Formula & Symmetry & System & Theory & Result \\
\hline
Rb2GaF5 & P4/mmm & on the lattice of K2GaF5 & DFT-PBEsol & static εr 5.2 \\
AuHfSn & F-43m, cubic & - & optB88-vdW & cell volume per atom 22.9 Å³/atom \\